DFT results

Q: What does r²SCAN with HSE06 band edges give for La on B's site in BN in F-43m?
A: The upper limit of the stable charge-state range is 2 e and the lowest thermodynamically stable charge state is 0.00 e.

Task: estimate the r²SCAN+rVV10 result for a full inhibitor layer of trichloro(propyl)silane (bound by Si(nPr)Cl3 + H* → SiC3H7Cl2* + HCl) on amorphous SiO2 with a methylated surface, used as a model of SiOCH, having 2.8 Si-CH3 and 1.4 OH per square nanometer (supercell area 1.45 nm², surface density 0.7 molecules per nm²) (remark: another form might fill its gaps; one patch of a glass that a learned potential made; the slab may have a lower form; this layer may not form).
Answer: slab E_HOMO (vacuum level = 0) -7.74 eV and conduction-band edge of the slab with respect to the vacuum level -1.68 eV

Task: estimate the DFT-r2SCAN result for ZrO2:Sn (Pca2₁, Sn on 12.5% of cation sites) (mechanically free, single SQS configuration Zr28Sn4O64, uniform polarization flip, spacer layers turn polar and polar layers turn into spacers) (remark: the same calculation in r2SCAN+rVV10 missed its lab check; another path to the same state is lower; real films switch at far lower fields).
Answer: ideal coercive field from the steepest point of the switching energy profile, forward 7.3 MV/cm and intrinsic coercive field from the maximum slope of the switching path, backward 7.6 MV/cm

Task: estimate the DFT-HSE06 result for L21 ScCu2Ga (r2SCAN-relaxed structure).
Answer: ρ₀λ figure of merit in the constant-mean-free-path approximation 14.0 ×10⁻¹⁶ Ω m²